{"compound": "Rb2KFeO3", "space_group": "C2/m", "method": "PBE+U", "magnetization M [μB/atom]": 0.00}
{"compound": "TiPt₃Si₄", "space_group": "Pm", "method": "PBEsol", "remark": "doubtful: it includes the strain energy of another functional's geometry", "ΔH_f [eV atom⁻¹]": -0.65}
{"compound": "vanadyl molybdate (VMoO₅)", "space_group": "I4mm", "method": "LDA", "electronic density of states near the Fermi level (within about 0.2 eV) [states/eV per atom]": 0.293}
{"compound": "ordered Sn₀.₅Ge₀.₅S", "system": "two-dimensional (2D) nanosheet", "method": "PBE0@PBE", "computed E_g [eV]": 2.44}
{"compound": "WC-type tantalum(III) nitride", "system": "(0001) biaxial strain, ε = +0.5%", "method": "CHGNet 0.3.0 (machine-learned potential)", "lowest ω_opt(Γ) (< 0 if imaginary) [cm⁻¹]": 370.3}
{"compound": "rock-salt InN", "space_group": "Fm-3m", "method": "optB86b-vdW", "electronic density of states near the Fermi level (within about 0.2 eV) [states/eV per atom]": 0.021}
{"compound": "NaLiTaVO₆", "space_group": "R3", "method": "LDA", "m_e* [m₀]": 2.35}
{"compound": "B1 aluminium arsenide", "observed": "AlAs (F-43m): density 3.79 g/cm³ (298 K)", "method": "PBEsol", "crystal density [g/cc]": 4.665, "nearest-neighbor distance averaged over all atoms [Å]": 2.627, "unit-cell edge length a [Å]": 5.255, "minimum distance from Al to any other atom [Å]": 2.627}
{"compound": "NbTiSiGe", "space_group": "Pmmm", "system": "at the lattice parameters of ZrTiSiGe", "method": "PBEsol", "nearest-neighbor distance averaged over all atoms [Å]": 2.685, "average nearest-neighbor distance at the 12-coordinate Nb site [Å]": 2.877}
{"compound": "Cs2NaAlCl6", "space_group": "Fm-3m", "method": "LAK", "mean atomic volume [Å³/atom]": 26.9}
{"compound": "NiVAs₂", "space_group": "Pmn2₁", "system": "-1.6% uniaxial deformation along [100]", "method": "CHGNet 0.3.0 (machine-learned potential)", "mean atomic volume [Å³/atom]": 15.0}
{"compound": "silicon(IV) oxide (SiO₂)", "space_group": "Fd3̄m", "method": "PBE", "remark": "doubtful", "hole effective mass (harmonic mean over directions) [m₀]": 1.590}
{"compound": "NiTi2", "space_group": "Fm-3m", "method": "PBEsol", "crystal density [g/cc]": 5.338, "nearest-neighbor distance averaged over all atoms [Å]": 2.499, "unit-cell edge length a [Å]": 5.770, "average nearest-neighbor distance at the 4-coordinate Ti site [Å]": 2.499}
{"compound": "W₂Mo₅", "space_group": "C2/m", "method": "r2SCAN", "electronic density of states near the Fermi level (within about 0.2 eV) [states/eV per atom]": 0.518}
{"compound": "YSc₂In₃N₆", "space_group": "P3m1", "system": "(0001) biaxial strain, ε = -1%", "method": "PBEsol", "unit-cell edge length a [Å]": 3.262, "lattice parameter c [Å]": 15.89, "crystal density [g/cc]": 6.883, "nearest-neighbor distance averaged over all atoms [Å]": 2.292, "shortest Sc–X distance (X in the first shell) [Å]": 2.245, "longest Sc bond length in the first coordination shell [Å]": 2.277}
{"compound": "ordered In₀.₄Ga₀.₆P", "space_group": "R3m", "method": "PET-OMat-S (machine-learned potential)", "lowest ω_opt(Γ) (< 0 if imaginary) [cm⁻¹]": 41.87}